DFT results

crystal	symmetry	case	functional	remark	energy of substitution [eV]
Hf2ZrTiSi4	Pm	As replacing Si (site 1 of 4), 1 in 16	PBE	-	0.42
TiCoNiSi6	P3m1	Ru replacing Co, 1 in 4	PW91	doubtful: it includes the strain energy of another functional's geometry	0.83